At the r2SCAN+U level, NiZnF6 (R-3, no. 148) shows a highest phonon frequency ω_max of 691 1/cm, a maximum longitudinal phonon frequency at the Gamma point of 685 1/cm, a phonon band center of 325 1/cm, a ΘD from the first moment of the phonon DOS of 623 K, a largest phonon band gap of 123 1/cm and an E_ZPE of 60.4 meV atom⁻¹.

At the DFT-r2SCAN level, CrCu3O6 (R-3, no. 148) (remark: may be too low, without LO-TO splitting) shows a highest phonon frequency ω_max of 625 1/cm.

According to DFT-r2SCAN, InCa4O5 (I4/m, no. 87) (remark: has imaginary modes; may be too low, without LO-TO splitting) has a highest phonon frequency ω_max of 475 1/cm.

At the DFT-r2SCAN level, LiDySe2 (R-3m) shows a highest phonon frequency ω_max of 315 1/cm, a maximum longitudinal phonon frequency at the Gamma point of 314 1/cm, a phonon band center of 138 1/cm, a ΘD from the first moment of the phonon DOS of 266 K, a largest phonon band gap of 0 1/cm and an E_ZPE of 25.7 meV atom⁻¹.

According to r2SCAN+rVV10, SrSe2F10 (C2/c, no. 15) has a highest phonon frequency ω_max of 670 1/cm, a maximum longitudinal phonon frequency at the Gamma point of 670 1/cm, a phonon band center of 282 1/cm, a ΘD from the first moment of the phonon DOS of 541 K, a largest phonon band gap of 13 1/cm and an E_ZPE of 52.4 meV atom⁻¹.

According to DFT-r2SCAN, GaLuO3 (P63cm, no. 185) has a highest phonon frequency ω_max of 721 1/cm, a phonon band center of 347 1/cm, a ΘD from the first moment of the phonon DOS of 666 K, a largest phonon band gap of 6 1/cm, an E_ZPE of 64.6 meV atom⁻¹ and a cv at 298 K of 0.330 J g⁻¹ K⁻¹.

According to DFT-r2SCAN, BaB2S4 (P21/c, no. 14) has a highest phonon frequency ω_max of 778 1/cm, a maximum longitudinal phonon frequency at the Gamma point of 778 1/cm, a phonon band center of 341 1/cm, a ΘD from the first moment of the phonon DOS of 654 K, a largest phonon band gap of 88 1/cm and an E_ZPE of 63.4 meV atom⁻¹.

According to DFT-r2SCAN, marcasite chromium diantimonide (remark: may be too low, without LO-TO splitting) has a highest phonon frequency ω_max of 262 1/cm.

According to DFT-r2SCAN, MnTaP (Pnma, no. 62) has a highest phonon frequency ω_max of 425 1/cm, a phonon band center of 240 1/cm, a ΘD from the first moment of the phonon DOS of 460 K, a largest phonon band gap of 75 1/cm, an E_ZPE of 44.6 meV atom⁻¹ and a cv at 298 K of 0.247 J g⁻¹ K⁻¹.

According to DFT-r2SCAN, CaCu5-type Cu5La has a highest phonon frequency ω_max of 250 1/cm, a phonon band center of 138 1/cm, a ΘD from the first moment of the phonon DOS of 264 K, a largest phonon band gap of 0 1/cm, an E_ZPE of 25.6 meV atom⁻¹ and a cv at 298 K of 0.315 J g⁻¹ K⁻¹. As measured, it has a Debye temperature of 258.9 K (Haucke compound, polycrystal, calorimetric, low-temperature calorimetry).

According to DFT-r2SCAN, neodymium heptatantalate (P-6c2, no. 188) has a highest phonon frequency ω_max of 991 1/cm, a phonon band center of 377 1/cm, a ΘD from the first moment of the phonon DOS of 722 K, a largest phonon band gap of 44 1/cm, an E_ZPE of 70.0 meV atom⁻¹ and a cv at 298 K of 0.293 J g⁻¹ K⁻¹.

At the DFT-r2SCAN level, VTiMnSe4 (Cm, no. 8) (remark: may be too low, without LO-TO splitting) shows a highest phonon frequency ω_max of 319 1/cm.

At the DFT-r2SCAN level, Ca2Nb3O8 (C2/m) (remark: has imaginary modes; may be too low, without LO-TO splitting) shows a highest phonon frequency ω_max of 746 1/cm.

At the DFT-r2SCAN level, Ti3NiS6 (P-31c, no. 163) shows a highest phonon frequency ω_max of 404 1/cm, a phonon band center of 234 1/cm, a ΘD from the first moment of the phonon DOS of 449 K, a largest phonon band gap of 19 1/cm, an E_ZPE of 43.6 meV atom⁻¹ and a cv at 298 K of 0.563 J g⁻¹ K⁻¹.

According to r2SCAN+rVV10, AgInTeSe (R3m) (remark: may be too low, without LO-TO splitting) has a highest phonon frequency ω_max of 186 1/cm.

At the DFT-r2SCAN level, cesium dihydrogen phosphite (P21/c, no. 14) shows a highest phonon frequency ω_max of 3068 1/cm, a maximum longitudinal phonon frequency at the Gamma point of 3068 1/cm, a phonon band center of 714 1/cm, a ΘD from the first moment of the phonon DOS of 1370 K, a largest phonon band gap of 1112 1/cm and an E_ZPE of 132.8 meV atom⁻¹.

According to DFT-r2SCAN, La2CuAlS5 (Cmc21) has a highest phonon frequency ω_max of 443 1/cm, a maximum longitudinal phonon frequency at the Gamma point of 443 1/cm, a phonon band center of 202 1/cm, a ΘD from the first moment of the phonon DOS of 387 K, a largest phonon band gap of 16 1/cm and an E_ZPE of 37.5 meV atom⁻¹.

According to r2SCAN+U, CaNi3P4O14 (P21/c, no. 14) has a highest phonon frequency ω_max of 1232 1/cm, a maximum longitudinal phonon frequency at the Gamma point of 1232 1/cm, a phonon band center of 494 1/cm, a ΘD from the first moment of the phonon DOS of 947 K, a largest phonon band gap of 169 1/cm and an E_ZPE of 91.8 meV atom⁻¹.

At the DFT-r2SCAN level, KLaSiC4N8 (P21212, no. 18) shows a highest phonon frequency ω_max of 2286 1/cm, a phonon band center of 594 1/cm, a ΘD from the first moment of the phonon DOS of 1139 K, a largest phonon band gap of 771 1/cm, an E_ZPE of 110.4 meV atom⁻¹ and a cv at 298 K of 0.655 J g⁻¹ K⁻¹.

According to DFT-r2SCAN, Pt4TiHf2Sb4 (I-42m, no. 121) has a highest phonon frequency ω_max of 262 1/cm, a maximum longitudinal phonon frequency at the Gamma point of 261 1/cm, a phonon band center of 143 1/cm, a ΘD from the first moment of the phonon DOS of 275 K, a largest phonon band gap of 48 1/cm and an E_ZPE of 26.6 meV atom⁻¹.

According to r2SCAN+U, KV(SO4)2 (R-3) has a highest phonon frequency ω_max of 1285 1/cm, a phonon band center of 490 1/cm, a ΘD from the first moment of the phonon DOS of 941 K, a largest phonon band gap of 315 1/cm, an E_ZPE of 91.2 meV atom⁻¹ and a cv at 298 K of 0.691 J g⁻¹ K⁻¹.

According to DFT-r2SCAN, BeLiAs (P4/nmm, no. 129) has a highest phonon frequency ω_max of 571 1/cm, a maximum longitudinal phonon frequency at the Gamma point of 571 1/cm, a phonon band center of 278 1/cm, a ΘD from the first moment of the phonon DOS of 534 K, a largest phonon band gap of 0 1/cm and an E_ZPE of 51.8 meV atom⁻¹.

At the r2SCAN+rVV10 level, ZrGeSeS3 (Cmc21) shows a highest phonon frequency ω_max of 525 1/cm, a maximum longitudinal phonon frequency at the Gamma point of 525 1/cm, a phonon band center of 213 1/cm, a ΘD from the first moment of the phonon DOS of 408 K, a largest phonon band gap of 157 1/cm and an E_ZPE of 39.6 meV atom⁻¹.

At the DFT-r2SCAN level, PdLaAs (P63/mmc, no. 194) (remark: may be too low, without LO-TO splitting) shows a highest phonon frequency ω_max of 229 1/cm.

At the r2SCAN+rVV10 level, In5La3S12 (Ia-3d, no. 230) shows a highest phonon frequency ω_max of 374 1/cm, a phonon band center of 185 1/cm, a ΘD from the first moment of the phonon DOS of 355 K, a largest phonon band gap of 10 1/cm, an E_ZPE of 34.4 meV atom⁻¹ and a cv at 298 K of 0.335 J g⁻¹ K⁻¹.

At the DFT-r2SCAN level, CsCdP3O9 (Pnma) shows a highest phonon frequency ω_max of 1354 1/cm, a phonon band center of 479 1/cm, a ΘD from the first moment of the phonon DOS of 918 K, a largest phonon band gap of 107 1/cm, an E_ZPE of 89.0 meV atom⁻¹ and a cv at 298 K of 0.480 J g⁻¹ K⁻¹.

According to DFT-r2SCAN, Na2SrMgP2O8 (C2/c, no. 15) has a highest phonon frequency ω_max of 1176 1/cm, a phonon band center of 433 1/cm, a ΘD from the first moment of the phonon DOS of 830 K, a largest phonon band gap of 362 1/cm, an E_ZPE of 80.4 meV atom⁻¹ and a cv at 298 K of 0.707 J g⁻¹ K⁻¹.

At the r2SCAN+rVV10 level, Ge3F8 (P21/c, no. 14) shows a highest phonon frequency ω_max of 679 1/cm, a maximum longitudinal phonon frequency at the Gamma point of 679 1/cm, a phonon band center of 278 1/cm, a ΘD from the first moment of the phonon DOS of 533 K, a largest phonon band gap of 30 1/cm and an E_ZPE of 51.7 meV atom⁻¹.

At the DFT-r2SCAN level, arsenopyrite-type FeAsTe shows a highest phonon frequency ω_max of 353 1/cm, a maximum longitudinal phonon frequency at the Gamma point of 353 1/cm, a phonon band center of 204 1/cm, a ΘD from the first moment of the phonon DOS of 392 K, a largest phonon band gap of 13 1/cm and an E_ZPE of 38.0 meV atom⁻¹.

At the DFT-r2SCAN level, 4H-Ag (P63/mmc) shows a highest phonon frequency ω_max of 165 1/cm, a phonon band center of 106 1/cm, a ΘD from the first moment of the phonon DOS of 203 K, a largest phonon band gap of 0 1/cm, an E_ZPE of 19.7 meV atom⁻¹ and a cv at 298 K of 0.226 J g⁻¹ K⁻¹. When Ag (Fm-3m) is measured, the Debye temperature is 214 K (from elastic constants).

At the DFT-r2SCAN level, barite-type rubidium perchlorate shows a highest phonon frequency ω_max of 1194 1/cm, a maximum longitudinal phonon frequency at the Gamma point of 1194 1/cm, a phonon band center of 436 1/cm, a ΘD from the first moment of the phonon DOS of 836 K, a largest phonon band gap of 314 1/cm and an E_ZPE of 81.1 meV atom⁻¹.

At the r2SCAN+rVV10 level, ZrMgSe3 (P21/m, no. 11) shows a highest phonon frequency ω_max of 324 1/cm, a maximum longitudinal phonon frequency at the Gamma point of 324 1/cm, a phonon band center of 158 1/cm, a ΘD from the first moment of the phonon DOS of 304 K, a largest phonon band gap of 0 1/cm and an E_ZPE of 29.4 meV atom⁻¹.